Compound  System  Theory  Remark  Reaction energy for uptake of the ligand [eV]
(10-14) facet of NiCl2  reaction Ni* + Cl* + H(Me2amd)(g) → Ni(Me2amd)* + HCl(g) (Me2amd = N,N'-dimethylacetamidinate) at a top Ni atom (originally bonded to 5 Cl), 1.44 nm² slab cell  rev-vdW-DF2//r2SCAN+rVV10  not checked against measurements; its electronic state is in doubt  -0.01
bare (0001) surface of α-Al2O3  reaction Al(OiPr)* + iPrOH(g) → Al(OiPr)2* + H* (on O) at a top Al atom (originally bonded to 3 O), 1.37 nm² slab cell  r2SCAN+rVV10  not checked against measurements  -2.78
fluorinated rutile SnO2(110), with 9.3 F per nm²  reaction Sn(CH3)* + F* + Al(CH3)3(g) → Sn(CH3)2* + AlF(CH3)2(g) at a top Sn atom (originally bonded to 5 O and 1 F), 1.29 nm² cell  rev-vdW-DF2//r2SCAN+rVV10  not checked against measurements; a state may be metastable; sensitive to the slab's thickness  0.73
α-AlF3(11-20) surface  reaction Al(CH3)* + F* + CH4(g) → Al(CH3)2* + HF(g) at a top Al atom (originally bonded to 5 F), 1.39 nm² slab cell  ωB97M-V//r2SCAN+rVV10  not checked against measurements; a state may be metastable  3.35
fluorinated β-Ga2O3(010), with 11.6 F per nm²  reaction Ga* + F* + H2O(g) → Ga(OH)* + HF(g) at a top Ga atom (originally bonded to 3 F and 2 O), 1.37 nm² cell  r2SCAN+rVV10  not checked against measurements; the surface is metastable, as it has a lower form  -0.08
amorphous HfO2 with 6.7 F per nm²  reaction Hf* + pyridine(g) → Hf(py)* (py = pyridine) at a top Hf atom (originally bonded to 5 F and 1 O), 1.19 nm² cell  HSE06-D3(BJ)//r2SCAN+rVV10  not checked against measurements; a state may be metastable; one patch of a glass that a learned potential made; the surface is metastable, as it has a lower form  -1.28
amorphous AlOF  reaction AlCl* + F* + SiCl4(g) → AlCl2* + SiFCl3(g) at a top Al atom (originally bonded to 4 F and 2 O), in a rebuilt form of the surface, 1.39 nm² cell  HSE06-D3(BJ)//r2SCAN+rVV10  not checked against measurements; a state may be metastable; one site of one small amorphous model  -0.15
pristine bixbyite In2O3(111) surface  reaction In(HCOO)2* + HCOOH(g) → In(HCOO)3* + H* (on O) at a top In atom (originally bonded to 5 O), 1.78 nm² slab cell  ωB97M-V//r2SCAN+rVV10  not checked against measurements; a state may be metastable; the last uptake includes an O atom's return to its site  -1.00